First-principles data

r²SCAN gives monoclinic Ir2CrNa2S6 (space group No. 12) a nearest neighbours (Ir–S) of 2.38 Å, a nearest neighbours (Cr–S) of 2.44 Å and a nearest neighbours (Na–S) of 2.85 Å.

r²SCAN predicts that cubic AuPtSc2 (space group No. 225) has a nearest neighbours (Sc–Au) of 2.89 Å and a nearest neighbours (Sc–Pt) of 2.89 Å.